Calculations on A15 vanadium-gallium (Pm-3n, cubic) with r²SCAN+D4 yield a formation energy per atom of -0.25 eV atom⁻¹. Calculations on beta-NbPt$_{3}$ with B3LYP yield a formation energy per atom of -0.78 eV atom⁻¹. With vdW-DF-cx, we obtain for rock-salt uranium monoxide a formation energy per atom of -2.34 eV atom⁻¹. Calculations on L21 Pd$_{2}$HfGa with LAK yield a formation energy per atom of -0.63 eV atom⁻¹.